Calculated properties

r2SCAN+rVV10 shifted to the HSE06 gap gives B1 lead monoselenide a long-wavelength limit of the optical refractive index n$_∞$ of 4.10, an ε$_∞$ of 16.8, a n(589 nm) of 5.34, an energy at which direct absorption first reaches 1 per micrometre of 0.93 eV, a calculated absorption edge offset above E$_g$ of 0.22 eV and an energy at which direct absorption first reaches 10 per micrometre of 1.77 eV. Measurements on it find a refractive index of 4.65 (at 1240 nm) and an electronic permittivity of 25.2 (298 K).